Simulation summary

Hf2Sn2S3Se5 (Cm) was studied in PBE+D3(BJ), where its m_h* (harmonic average over directions) equals 0.447 m₀. Li12Cl9IBr2 (C2/m) was studied in PBE, where its m_h* (harmonic average over directions) equals 0.794 m₀ and its E_mix (ref. Li4Cl3Br and Li4Cl3I, both R-3m) equals 1.155 meV atom⁻¹. A sheet of rhombohedral Bi2Te3 (R-3m) (1 layer) was studied in rev-vdW-DF2, where its m_h* (harmonic average over directions) equals 0.553 m₀. Within PBEsol, SrPbSi2O6 (P4/mmm) is found to have a m_h* (harmonic average over directions) of 0.666 m₀. Within PBE, YIn2AlO6 (R3) (remark: doubtful) is found to have a m_h* (harmonic average over directions) of 2.019 m₀. Within PBE+D3(BJ), Bi4SeS3Cl4 (Pm) is found to have a m_h* (harmonic average over directions) of 0.817 m₀. Within r²SCAN+D3(BJ)-ATM, Ga4Te2SeS (Cm) is found to have a m_h* (harmonic average over directions) of 0.345 m₀ and an E_mix (ref. Ga4Se3S and Ga4Te3S, both Cm) of 1.647 meV atom⁻¹. Within revPBE+D3(BJ), In6Te2Se3S (Cm) is found to have a m_h* (harmonic average over directions) of 0.170 m₀. Within PBEsol, AgBiO2 (Pmc2_1) (remark: doubtful) is found to have a m_h* (harmonic average over directions) of 0.789 m₀. Within PBE, ScInO3 (C2/m) is found to have a m_h* (harmonic average over directions) of 1.748 m₀. Within PBEsol, Cs4F2ICl (P4/m) (remark: doubtful) is found to have a m_h* (harmonic average over directions) of 0.831 m₀. A sheet of GeAsSe (Pnna) (2 layers) was studied in r²SCAN+D3(BJ), where its m_h* (harmonic average over directions) equals 1.243 m₀. Al3GaPAs2Sb (Cm) was studied in PBE, where its m_h* (harmonic average over directions) equals 0.179 m₀, its shear modulus (VRH average) equals 37.98 GPa, its Hill-averaged Young's modulus equals 94.96 GPa, its max. Γ phonon freq. (computed cell) equals 374.4 cm^-1, its E_mix (ref. Ga4PAs2Sb and Al4PAs2Sb, both P-42m) equals 2.111 meV atom⁻¹ and its polycrystalline Poisson's ratio ν (Hill average) equals 0.250. Ga2AlPAs2 (Imm2) was studied in LDA, where its m_h* (harmonic average over directions) equals 0.162 m₀. K3NaTe2 (P-4m2) was studied in PBE (remark: doubtful), where its m_h* (harmonic average over directions) equals 2.385 m₀. MgCdZn3Se5 (Imm2) was studied in LDA, where its m_h* (harmonic average over directions) equals 0.247 m₀. Cd2Al4Se7S (R3m) was studied in PBE+D3(BJ), where its m_h* (harmonic average over directions) equals 0.568 m₀. Within SCAN, Al6P2As3Sb (Cm) is found to have a m_h* (harmonic average over directions) of 0.343 m₀. ScBi3O4Se2 (Amm2) was studied in LDA, where its m_h* (harmonic average over directions) equals 0.692 m₀. Within RPBE, Al4SiO8 (C2/m) is found to have a m_h* (harmonic average over directions) of 4.934 m₀. Within PBE+D4, CuGaAsCl (Cc) (remark: doubtful: the gap is so narrow that the bands may be inverted) is found to have a m_h* (harmonic average over directions) of 0.262 m₀. Within PBEsol, HgZnS2 (R3m) is found to have a m_h* (harmonic average over directions) of 0.146 m₀. Mg2Cd2ZnS3Se2 (P1) was studied in r2SCAN, where its m_h* (harmonic average over directions) equals 0.742 m₀ and its E_mix (ref. Cd4ZnS3Se2 and Mg4ZnS3Se2, both Imm2) equals -0.331 meV atom⁻¹. YInSc2AlGaN6 (C2) was studied in PBE, where its m_h* (harmonic average over directions) equals 0.424 m₀ and its E_mix (ref. YInSc2Al2N6 and YInSc2Ga2N6, both C2) equals -2.591 meV atom⁻¹. Sn2Ge2SeS2Te (Pm) was studied in LDA (remark: doubtful: the gap is so narrow that the bands may be inverted), where its m_h* (harmonic average over directions) equals 0.300 m₀. Within PBE+D3(BJ), α-zirconium nitride bromide is found to have a m_h* (harmonic average over directions) of 0.710 m₀. KRb3Cd4Cl12 (Im-3m) was studied in PBE (remark: doubtful), where its m_h* (harmonic average over directions) equals 0.720 m₀. Within PBEsol, Cd3Zn2S3TeSe (P1) (remark: doubtful) is found to have a m_h* (harmonic average over directions) of 0.234 m₀. berndtite (stannic sulfide) (P-3m1) was studied in PBE+D3(BJ), where its m_h* (harmonic average over directions) equals 0.669 m₀. Li2CdCl4 (Fd-3m) was studied in SCAN (remark: doubtful), where its m_h* (harmonic average over directions) equals 1.122 m₀. Within LDA, CaCdF4 (Pmmn) (remark: doubtful) is found to have a m_h* (harmonic average over directions) of 2.882 m₀. Within PBEsol, Mg3Zn2CdS3Se3 (P31m) is found to have a m_h* (harmonic average over directions) of 0.340 m₀, a shear modulus (VRH average) of 19.26 GPa, a Hill-averaged Young's modulus of 52.04 GPa, a max. Γ phonon freq. (computed cell) of 341.5 cm^-1, an E_mix (ref. MgZnSSe and MgCdSSe, both P3m1) of -4.806 meV atom⁻¹ and a polycrystalline Poisson's ratio ν (Hill average) of 0.351.